hydroxylated monoclinic ZrO2(-111), with 4.5 bridging OH per nm², reaction O-H* + HfI4 → O-HfI3* + HI, 1.33 nm² cell / r2SCAN+rVV10 (remark: this method missed its lab check on barriers; a lower path may exist; other bonds change too) / transition-state energy (relative to the separated reactants) -2.08 eV
substitutional Ag on the Sn site in freestanding 1T-SnS2 monolayer / HSE06 hybrid DFT (remark: not checked against measurements) / formation energy when neutral (from fcc Ag and α-Sn) 3.30 eV
a-In-Zn-O (cation ratio In:Zn = 1:1), Zn atom (bonded to 5 O; to 4 O without the defect; 3.45 Å from the defect) at an O vacancy holding one H (charge -1; as H on metal; the missing O was bonded to 3 In and 1 Zn; nearest metals In at 1.7 Å, In at 2.3 Å, In at 2.5 Å, In at 2.5 Å and Zn at 3.5 Å) / HSE06 on r2SCAN geometries (remark: such values missed their lab check; a learned potential made the glass; it may ionize in a larger cell; metals trap two of the electrons, and in HSE06 such forms are almost never as stable as charge +1) / quadrupole coupling C_Q of ⁶⁷Zn -8.9 MHz
a stack of amorphous Al2O3 between W(110) electrodes, interface 2 / r2SCAN meta-GGA (remark: one small model of the interface) / areal density of W-Al bonds from electrode to oxide 8.8 per nm² / mean length of W-Al bonds from electrode to oxide 2.79 Å / areal density of W-O bonds from electrode to oxide 13.2 per nm² / mean length of W-O bonds from electrode to oxide 2.18 Å
amorphous In-Ga-Zn oxide (In:Ga:Zn = 2:2:1), Ga atom (bonded to 4 O; 3.26 Å from the defect) at interstitial H (charge +1; as a hydroxyl; nearest metals Ga at 2.3 Å, Ga at 2.5 Å, Ga at 2.5 Å, In at 2.6 Å and Zn at 3.0 Å) / r2SCAN meta-GGA (remark: such values missed their lab check; a learned potential made the glass) / quadrupole coupling C_Q of ⁷¹Ga 26.1 MHz / field-gradient asymmetry η 0.13
rearranged configuration of F-bearing a-Al2O3 after HF adsorption at 3.6 molecules/nm², removal of one surface atom as H2O(g), 1.11 nm² cell / HSE06//r2SCAN+rVV10 (remark: not checked against measurements; a rebuilt layer, which a real surface needn't reach; an upper bound; one patch of a glass that a learned potential made) / removal energy (at the easiest site found, with any ligands taken from the surface) 1.45 eV
wurtzite-structure GaN containing 8.33 at.% zinc and 8.33 at.% titanium relative to total cations, (0001) film at -2% biaxial strain, one quasi-random Ga40Zn4Ti4N48 cell / DFT (PBEsol) (remark: the same calculation in r2SCAN+rVV10 missed its lab check) / optical permittivity perpendicular to c 6.16 / optical permittivity along c 6.67
gas-phase dissociative ionization e⁻ + Cu(nacnac)(CO) → Cu(nacnac) + CO⁺ + 2 e⁻, nacnac: N,N'-dimethyl-2,4-pentanediiminato / PBE0-D3(BJ)//ωB97X-D3(BJ) (remark: not checked against measurements) / thermochemical threshold energy at 0 K 15.43 eV
clean m-HfO2(-111), O atom (bonded to C, and to Hf of the surface) of intact adsorbed HCOOH, coverage 0.76 per nm² / r2SCAN on r2SCAN+rVV10 geometries (remark: at best metastable, as a reacted form is lower) / Bader charge of O (ground state) -1.28 e / Bader charge of O (with the core hole, counting its charge) -0.73 e / adsorbate's gain of Bader electrons with the core hole (which overstates the charge transfer) 0.32
pair of neutral C and Co atoms in vacuum, lowest electronic state found, spin-unrestricted / scalar-relativistic CCSD(T) (remark: unlike r2SCAN's) / net number of unpaired spins (0.2 Å apart) 1 / net number of unpaired spins (0.35 Å apart) 1 / net number of unpaired spins (0.4 Å apart) 1
CH3(ads) on a-SiO2, OH site density 4.1 /nm², coverage 0.69 per nm², intact / r2SCAN+rVV10 (remark: one small patch, and a learned potential made the glass; the surface is metastable, as it has a lower form) / deformation energy of the surface 0.00 eV / deformation energy of the adsorbate 0.00 eV / interaction energy of the deformed adsorbate and surface -0.13 eV / nonlocal dispersion term of the adsorption energy -0.09 eV / zero-point energy change on adsorption 0.02 eV / highest harmonic wavenumber of the adsorbate 3292 cm-1
clean Ru(0001), reaction HfCp(OMe)3 → C8H13HfO3* + H* (by C-H scission; HfCp(OMe)3 = (cyclopentadienyl)trimethoxohafnium) at a full inhibitor layer of bis(dimethylamino)dimethylsilane (bound by SiMe2(NMe2)2 → SiC6H17N2* + ½ H2; 1.9 per nm²), less one molecule per cell,, 1.57 nm² cell, gas at 10 Pa / transition-state theory on optB88-vdW//r2SCAN+rVV10 (remark: not checked against measurements; with estimated vibrations) / Arrhenius activation energy of the reaction from the adsorbed state (250 °C) 0.70 eV / log10 of the rate constant of the reaction from the adsorbed state in s⁻¹ (250 °C) 6.3 / log10 of the reverse rate constant in s⁻¹ (250 °C) 7.6 / log10 of the reaction probability per collision (250 °C) -3.1
OH-covered anatase TiO2(001) with 4.7 nm⁻² on-top OH, after one-for-one Cl-for-OH exchange of 0.8 OH nm⁻², reaction OH(surface) + 1/2 Cl2(g) → Cl(surface) + 1/2 O2(g) + 1/2 H2(g), 1.28 nm² cell / r2SCAN+rVV10 (remark: not checked against measurements; a rebuilt layer, which a real surface needn't reach) / mean reaction energy (from zero up to this coverage) 1.44 eV
monoclinic (P21/c) Hf0.5Zr0.5O2 with Nb on 12.5% of the cation sites and N on 6.25% of the anion sites, stress-free, one quasi-random Hf14Zr14Nb4O60N4 cell / r2SCAN meta-GGA (remark: not checked against measurements) / shortest edge of the pseudocubic cell 5.114 Å / middle edge of the pseudocubic cell 5.180 Å / longest edge of the pseudocubic cell 5.308 Å
a-InGaZnO4 (cooling rate 270 K/ps), O atom (bonded to 2 Ga and 1 Zn; 3.61 Å from the defect) at an O vacancy (charge 0; the missing O was bonded to 2 In and 1 Ga; nearest metals In at 1.7 Å, In at 2.1 Å, Ga at 2.4 Å, Ga at 3.1 Å and Ga at 3.4 Å) / r2SCAN meta-GGA (remark: not checked against measurements; a learned potential made the glass; the structure isn't a minimum in HSE06; with the core hole its sign may differ) / initial-state O 1s binding-energy shift (relative to its element's mean in the defect-free film) 0.63 eV / initial-state O 1s binding-energy shift (relative to the same atom without the defect) 0.06 eV
the aqueous cleavage of the Si-Ge bond of Si(GeH3)3-GeH3 (a cluster model of SiGe) by water, 3 further explicit waters, in pure water, direct path with no adduct / LC-ωPBE-D3(BJ)/SMD//B3LYP-D4 (remark: this method missed its lab check; the change with temperature is unreliable; rough, as its top isn't a saddle; ωB97M-V's barriers for Ge and SiGe are far above those from measured etch rates) / log10 of the Eyring rate per bond in s⁻¹ (80 °C, in pure water) -11.3 / log10 of the Eyring rate per bond in s⁻¹ (160 °C, in pure water) -8.2
Si–O bond cleavage in Si(OH)2F-OSi(OH)3 (a cluster model of SiO2) by OH⁻ in aqueous solution, 3 further explicit waters, etchant at 1 mol/L, associative path / ωB97M-V/SMD//B3LYP-D4 (remark: this method missed its lab check) / Gibbs energy of the reactant complex relative to the separated reactants (25 °C) -36.3 kJ/mol / Gibbs energy of the first transition state relative to the separated reactants (Si-O forms and H transfer, 25 °C) -6.8 kJ/mol / Gibbs energy of the intermediate relative to the separated reactants (adduct, 25 °C) -40.2 kJ/mol / Gibbs energy of the second transition state relative to the separated reactants (Si-O breaks, 25 °C) 0.9 kJ/mol / Gibbs energy of the product complex relative to the separated reactants (25 °C) -20.6 kJ/mol
the gas-phase dissociation CHClI2 → CHClI + I / r2SCAN-D4//ωB97X-D3(BJ) (remark: not checked against measurements) / bond dissociation energy at 0 K 1.69 eV
gaseous MnO⁻, quintet, anion of: manganese monoxide / B2GP-PLYP-D3(BJ)//ωB97X-D3(BJ) (remark: spin-contaminated) / electronic energy of the septet relative to the quintet -0.01 eV
rutile TiO2 with 1 Si for Ti in 8 formula units, (110) film at 0% biaxial strain, space group C2/m / DD-PBE0 on r2SCAN+rVV10 geometries (remark: not checked against measurements; for one orientation of the dopants) / calculated band gap 3.1 eV
the reaction SiH2N(C(CH3)(NCH3))(CH3)* → Me-amd* + SiH2* on Ni(111), Me-amd: N,N'-dimethylacetamidinate / r2SCAN+rVV10//rev-vdW-DF2 (remark: not checked against measurements) / reaction energy (each species adsorbed separately) -0.04 eV
amorphous SiBCN with 8% H (modelled as Si28B24N54C8H10), reaction Si-C + HBr → Si-Br + H-C of one molecule with one Si-C bond, mean over 2 typical bonds / r2SCAN+rVV10 (remark: this method missed its lab check on reaction energies; the glass is a bond-switching model; this glass's gap and easiest reactions may be those of defects; many such bonds gave no path) / reaction energy (from the free gas and the empty glass, negative if favourable) -0.84 eV
hydroxylated ZnO (wurtzite) (0001), 5.6 bridging OH/nm^2, reaction O-H* + Ga(NMe2)3 → O-Ga(NMe2)2* + HNMe2 (first ligand exchange), 1.08 nm² cell / HSE06-D3(BJ)//r2SCAN+rVV10 (remark: not checked against measurements; the polar slab has an unscreened field) / adsorption energy before reaction (negative if bound) -2.71 eV / reaction energy (from the separated reactants to the separated products) -2.33 eV / reaction energy (from the separated reactants to the separated products, at the best site found) -2.42 eV / reaction energy (from the separated reactants to the adsorbed products, before desorption) -3.21 eV / desorption energy of the gaseous product 0.88 eV
β-Si3N4(0001) with 6.0 OH and 6.0 NH per nm², bis(cyclopentadienyl)dimethylhafnium adsorbed, 1.50 nm² cell, gas at 10 Pa / transition-state theory on optB88-vdW//r2SCAN+rVV10 (remark: not checked against measurements; the slab has a lower form) / log10 of the equilibrium fractional coverage by the intact molecule, ignoring reactions (250 °C) -7.0